Calculated properties

Q: What does ωB97M-V/SMD//B3LYP-D4 with 12 explicit outer waters give for the substitution of C3H4N2 for H2O in aqueous [Fe(H2O)6]²⁺ to form [Fe(C3H4N2)(H2O)5]²⁺ (ligand, in any protonation state: imidazole) (remark: this method missed its lab check; the method's mean absolute error on like measurements is 1.8 log units)?
A: The log10 of the binding constant at 25 °C is 4.6 and the standard Gibbs energy of reaction at 25 °C is -26.4 kJ/mol.